Computed values

- a-InGaZnO4 (cooling rate 270 K/ps), O atom (bonded to 1 In and 3 Zn at 1.94 to 2.13 Å), quenched sample no. 1, free of defects: LAK on r2SCAN geometries (remark: such values missed their lab check; a learned potential made the glass) C_Q(¹⁷O) -2.07 MHz